DFT results

At the DFT-LDA level, Bi2SeSCl2 (Pmc2_1, No. 26) (remark: doubtful: it includes the strain energy of another functional's geometry) shows an energy of mixing from BiSCl and BiSeCl in the Pnma structure of 4.726 meV/atom.